Computed values

substitutional W on the Hf site near the interface of amorphous HfO₂ on monolayer WSe₂, 3.4 Å deep in the a-HfO₂ layer measured from interface 1, bonded to 6 O
functional: HISS
remark: one site in one model; one charge is only metastable; the same calculation in HSE06 missed its lab check
energy separation from the monolayer WSe₂ VBM up to the (0/-1) transition level: 2.29 eV
energy separation from the monolayer WSe₂ VBM up to the (-1/-2) transition level: 3.06 eV